Simulation summary

crystal; space group; system; theory; remark; result
pristine Ir(111); -; band of the symmetric C-H stretch of CH3 bonded to C (2 modes per cell) at the reacting site after the step ZnEt* → Zn* + Et* (earlier: ZnEt2 dissociates at its bond to Et), cell covering 1.0 square nanometres; r2SCAN+rVV10; "noisy force constants; the product may have lower forms"; Cartesian interatomic force constant along the bond 28.2 eV/Å²
β-Ga2O3; C2/m; Pt on Ga's site, charge 0, spin 1/2, on the Ga site with 6 O at a mean 2.00 Å, about C1 symmetry, nucleus: Ga with 6 O at 1.94 to 2.06 Å, 3.1 Å from the atom with the most spin; PBEsol on HSE06 geometries; the sign means little, as η is near 1; e²qQ/h for ⁶⁹Ga 6.59 MHz
amorphous In-Ga-O with In:Ga = 2:1; -; "In atom (with a share of the trapped electrons; neighbours O at 2.12, 2.19, 2.26, 2.45 and 2.65 Å; nearest metal Ga at 2.79 Å; 1.64 Å from the defect) at an O vacancy (charge 0; the missing O was bonded to 2 In and 1 Ga; nearest metals In at 1.6 Å, Ga at 1.7 Å, In at 2.6 Å, In at 3.3 Å and In at 3.6 Å)"; r²SCAN; "such values missed their lab check, which had only other elements; a learned potential made the glass"; "C_Q(¹¹⁵In) 263 MHz; asymmetry parameter η of the electric field gradient tensor 0.11"
gallium arsenide (GaAs); -; Se–O defect pair (SeAs–OAs), charge +1, spin 1/2, about Cs symmetry, nucleus: As with 4 Ga at 2.43 to 2.46 Å, 6.32 Å from the atom with the most spin; HSE06; "this charge is never the stable one; rough, as it's sensitive to the k-mesh"; "CQ(⁷⁵As) 19.0 MHz; ηQ 0.08"
Os-Al compound OsAl; Pm3̄m, cubic; V_Al–P complex, P coordination: 8 Os + 6 Al, incl. E_f of the Al vacancy, μ_P from P2(g), μ_Al from elemental Al; r²SCAN; not checked against measurements; "energy of solution ΔE_sol (ZPE not included) -0.59 eV; solution energy E_sol including zero-point energy -0.56 eV"
non-crystalline SiO₂ carrying 4.1 OH per nm² of surface; -; "surface Si atom (bonded to 3 O, and to O of the adsorbate; 1.6 Å below the adsorbate-free surface's top heavy atom) beside reacted Hf(OiPr)4 (split into C9H21HfO3 (on O) and C3H7O (on Si)), θ = 0.34 nm⁻²"; r2SCAN on r2SCAN+rVV10 geometries; "one small patch, and a learned potential made the glass; the surface is metastable, as it has a lower form; other products may be lower"; "ground-state QTAIM charge of Si 3.23 e; net Bader charge of the core-ionized silicon atom, core-hole charge included 3.48 e"
substitutional zinc (Zn_Hf) near the interface in an amorphous HfO₂-on-InGaZn₄O₇ stack, both layers amorphous; -; 7-coordinated site (all O) in amorphous HfO₂, 2.5 Å away from interface 1; HISS; "one site in one model; involves a charge at which the stack's own anions bond to each other; not converged with the cell's size; the same calculation in HSE06 missed its lab check"; thermodynamic transition level ε(+2/-2) relative to the valence band maximum of amorphous InGaZn₄O₇ 2.25 eV
the gas-phase abstraction Rh(EtCp)(CO)2 + NH2 → Rh(cyclo[C(CHCH3)CHCHCHCH])(CO)2 + NH3; -; -; transition-state theory with Eckart tunneling on PBE0-D3(BJ)//ωB97X-D3(BJ); not checked against measurements; "log₁₀ of the rate coefficient in cm³ molecule⁻¹ s⁻¹ at 100 °C in the high-pressure limit -13.6; log₁₀ of the rate coefficient in cm³ molecule⁻¹ s⁻¹ at 200 °C in the high-pressure limit -13.5; log₁₀ of the rate coefficient in cm³ molecule⁻¹ s⁻¹ at 300 °C in the high-pressure limit -13.3; log₁₀ of the rate coefficient in cm³ molecule⁻¹ s⁻¹ at 400 °C in the high-pressure limit -13.2"
OH-terminated m-ZrO₂(1̄11) (4.5 bridging OH nm⁻²); -; "C atom (bonded to 3 H and C; one of 6 alike) of intact adsorbed SiH2(NHtBu)2, θ = 0.75 nm⁻²"; HSE06 ΔSCF on r2SCAN+rVV10 geometries; "its lab check passed, but had no case like this; a bond of the surface opens"; C 1s binding energy (referenced to the vacuum level of the adsorbate-free surface, calibrated to one measured line) 289.35 eV
MoS2; -; recoiling Mo atom, 2H polytype, bonded to 6 S, 150-atom cell at 0 K, at r2SCAN+rVV10's lattice, kicked about 3° off [10-10], 65° from pointing at a bonded neighbour, on a line that passes 1.4 Å from the Mo atom 2.8 Å ahead, one trajectory after a recoil of 51.4 eV; RPBE on r2SCAN geometries; "not checked against measurements; run without spin, though a magnetic state lies lower"; total formation energy of the relaxed residual defects 8.94 eV
Co; P6₃/mmc, hexagonal; freestanding (0001) thin film (t = 0.79 nm), 4 atomic layers thick, top surface covered by an ordered chlorine overlayer at 9.6 atoms nm⁻², T = 300 K, current ∥ [112̄0]; RPBE on rescaled PBEsol geometries; "not checked against measurements; a lower magnetic state may have been missed; the adsorbed atoms are so close that they probably repel and overlap"; "ballistic electrical conductance per unit width with a rigid -0.2 eV shift of the Fermi level 9.28 G₀/nm; ballistic electrical conductance per unit width with a rigid -0.1 eV shift of the Fermi level 8.89 G₀/nm; ballistic electrical conductance per unit width with a rigid +0.1 eV shift of the Fermi level 9.74 G₀/nm; ballistic electrical conductance per unit width with a rigid +0.2 eV shift of the Fermi level 10.9 G₀/nm"
interstitial H near the interface of SiO2 on Si(110); -; 3.0 Å into the amorphous SiO2 from interface 2, bonded to 1 O at charge +1, bonded to 1 Si at charge -1; HISS; "one site in one model; a metastable level in HSE06; its rebonding leaves an atom further out short of a bond; the H stays a proton, with its electrons on the stack's own atoms; its depth differs with its charge; the same calculation in HSE06 missed its lab check"; thermodynamic charge-state transition energy (0/-1) from the top of the silicon valence band 1.37 eV
InAlP₂:C (P-4m2, [C] = 3.4×10²⁰ cm⁻³, 3.12% of In sites); -; ordered alloy, periodic neutral dopants, undoped r2SCAN lattice, site symmetry m, no SOC; TASK on r2SCAN geometries; "not checked against measurements; another form is close in energy, and other methods may prefer it"; "doping-induced energy shift of the lowest VBM sublevel, minority spin -0.121 eV; lowest Ev sublevel spectral weight (minority spin) 20 %; ΔE on doping, 2nd-lowest split VBM level (minority spin) 0.003 eV; minority-spin spectral weight of the second-lowest VBM sublevel 47 %; change in energy on doping of the third-lowest level of the split valence band edge, minority spin 0.140 eV; spectral weight of the third-lowest level into which the valence band edge splits, minority spin 26 %"
dissociation of adsorbed CH₃OH into adsorbed CH₃O and H on CH₂CHCH₂-precovered Ru(0001) (2.9 CH₂CHCH₂ per nm²); -; 1.02 nm² of surface per periodic cell; r2SCAN+rVV10//rev-vdW-DF2; "the same calculation in rev-vdW-DF2 missed its lab check on clean surfaces' barriers; it binds differently on the clean surface"; transition-state destabilization relative to the clean surface, both energies referenced to the gas (positive = less stable) -0.03 eV
gallium nitride (GaN); -; Fe–Be defect pair (FeGa–BeGa), charge 0, spin 3, about C1 symmetry, nucleus: Ga with 4 N at 1.94 to 1.96 Å, 3.22 Å from the atom with the most spin; r2SCAN on HSE06 geometries; "a state with opposed spins is lower; not HSE06's ground state"; "e²qQ/h for ⁶⁹Ga 2.15 MHz; spin density integrated over the atom's Voronoi cell 0.011 electrons"
ZnS, layered hexagonal, buckling suppressed by constraint, Cd dopant on 41.7% of cation sites; -; fully relaxed, single Zn₂₈Cd₂₀S₄₈ SQS; r2SCAN+rVV10; -; "average Bader charge of Zn 1.00 e; average Bader charge of Cd 0.98 e; average Bader charge of S -0.99 e"
amorphous In-Ga-Zn-O (In:Ga:Zn = 1:4:1); -; "O atom (bonded to 1 In, 2 Ga and 1 Zn; 2.80 Å from the defect) at an O vacancy holding one H (charge -1; as H on metal; the missing O was bonded to 2 Ga and 1 Zn; nearest metals Ga at 1.3 Å, Ga at 1.7 Å, Zn at 2.1 Å, Ga at 3.0 Å and Ga at 3.5 Å)"; r²SCAN; "not checked against measurements; a learned potential made the glass; metals trap two of the electrons, and in HSE06 such forms are almost never as stable as charge +1; without the cell's charged background, about 0.2 eV higher per unit of positive charge; with the core hole its sign may differ"; "initial-state chemical shift of the O 1s binding energy from its mean in the defect-free film 0.49 eV; initial-state ΔBE(O 1s) vs. the same atom without the defect 0.40 eV"
Hf on Ru's site in amorphous Ru50Ta50; -; mean over sites; RPBE on r2SCAN geometries; "not checked against measurements; a learned potential made the glass; only 1 site gave a value; sites were chosen for an easy hop of the host's atom"; solute–vacancy binding energy for an adjacent Ru vacancy (positive = attraction) 0.13 eV
gaseous SiH3(OH); -; name: silanol; binary-encounter-Bethe (BEB) theory on G0W0 levels//ωB97X-D3(BJ); not checked against measurements; "total cross section for ionization by electron impact at 100 eV 5.96 Å²; total cross section for ionization by electron impact at 200 eV 4.75 Å²; total cross section for ionization by electron impact at 500 eV 2.79 Å²; total cross section for ionization by electron impact at 1000 eV 1.69 Å²"
amorphous In-Ga-Zn-O (In:Ga:Zn = 4:1:1); -; "12 non-hydroxyl O atoms (those within 4 Å of the defect) at interstitial H (charge +1; as a hydroxyl; nearest metals Zn at 2.4 Å, Zn at 2.5 Å, In at 2.6 Å, Ga at 2.6 Å and Ga at 2.8 Å)"; r²SCAN; "not checked against measurements; a learned potential made the glass; without the cell's charged background, about 0.2 eV higher per unit of positive charge"; mean initial-state chemical shift in O 1s binding energy with respect to the same sites in the defect-free host 0.10 eV
aqueous cleavage of the Si-O bond of Si(SiH3)3-OH (a cluster model of silicon) by F⁻; -; explicit solvation by 3 further H2O, 1 mol dm⁻³ etchant, by an associative mechanism; r2SCAN-D4/SMD//B3LYP-D4; this method missed its lab check; product-complex free energy at 25 °C, referenced to the free reactants 78.9 kJ/mol
amorphous In-Ga-Zn-O (In:Ga:Zn = 1:2:1); -; "O atom (bonded to 1 In and 2 Ga; 3.12 Å from the defect) at an O vacancy holding one H (charge -1; as H on metal; the missing O was bonded to 1 In, 1 Ga and 1 Zn; nearest metals In at 1.6 Å, Zn at 1.9 Å, Ga at 2.1 Å, Ga at 3.1 Å and Ga at 3.3 Å)"; HSE06 on r2SCAN geometries; "such values missed their lab check; a learned potential made the glass; it may ionize in a larger cell; metals trap two of the electrons, and in HSE06 such forms are almost never as stable as charge +1; includes a lasting rearrangement of the glass"; ¹⁷O QCC (C_Q) 5.36 MHz
pristine monoclinic HfO₂(001); -; O atom (bonded to C, and to 2 Hf of the surface) of intact adsorbed hexafluoroacetylacetone (enol), θ = 0.95 nm⁻²; PBEsol ΔSCF on r2SCAN+rVV10 geometries; "its lab check passed, but had no case like this; the surface is metastable, as it has a lower form; at best metastable, as a reacted form is lower; a bond of the surface opens"; "O 1s binding energy (referenced to the vacuum level of the adsorbate-free surface, calibrated to one measured line) 538.01 eV; O 1s BE shift from the substrate signal 1.83 eV"
N vacancy close to the GaN(0001)/HfO₂ interface; -; 1.5 Å into GaN from interface 1, Ga-face GaN (0001) / HfO₂, 4-fold Ga coordination; r²SCAN; "one site in one model; the defect moves or rebonds away from this site; includes a wider rearrangement of the stack; not converged with the cell's size; the same calculation in HSE06 missed its lab check"; effective correlation energy U_eff at charge state +2 -0.25 eV